Simulation summary

Crystal & Symmetry & Method & Result \\
\hline
orthorhombic YMnInTe$_{3}$ & Pnma, #62 & r2SCAN+rVV10 & 5s orbital population per Te atom (occupied states) 1.8; tellurium 5s band centre (filled states only, valence band top at zero) -10.93 eV; 5p orbital population per Te atom (occupied states) 4.6; tellurium 5p band centre (filled states only, valence band top at zero) -2.44 eV \\
inverse perovskite Yb$_{3}$PbO & - & r2SCAN meta-GGA & shortest Yb–O distance 2.39 angstrom; shortest Yb–Pb distance 3.39 angstrom \\
NaZnPuO5 & C2/c & r2SCAN meta-GGA & shortest Zn–O distance 1.92 angstrom; shortest Pu–O distance 1.93 angstrom; shortest Na–O distance 2.37 angstrom \\
trigonal Pb$_{2}$(BO$_{3}$)Br & P321, #150 & r2SCAN meta-GGA & elastic shear modulus 15.0 GPa; Young's modulus E 39.2 GPa; Poisson's ratio ν 0.30; ρ 6.27 g/cm³; hydrostatic bulk modulus 29.7 GPa; universal anisotropy index A^U 0.53 \\
orthorhombic Ti$_{4}$C$_{2}$As & Cmcm, #63 & r2SCAN meta-GGA & 4p orbital population per As atom (occupied states) 3.9; mean energy of the filled arsenic 4p states measured from the Fermi level -4.15 eV \\
tetragonal Ti$_{2}$NiIn & P4/mmm, #123 & r2SCAN meta-GGA & bulk modulus B$_{0}$ 121 GPa \\
cubic Ti$_{3}$VN & Pm$\bar{3}$m, #221 & r2SCAN meta-GGA & volume-specific absorption cross-section σ$_{abs}$/V of a small sphere in H₂O (400–700 nm) 13 μm²/μm³; volume-specific absorption cross-section σ$_{abs}$/V of a small sphere in H₂O (700–1350 nm) 5.1 μm²/μm³ \\
monoclinic Co$_{2}$SbBr$_{8}$ & C2/m, #12 & r2SCAN+U+rVV10 & shortest Co–Br distance 2.32 angstrom; shortest Sb–Br distance 2.72 angstrom \\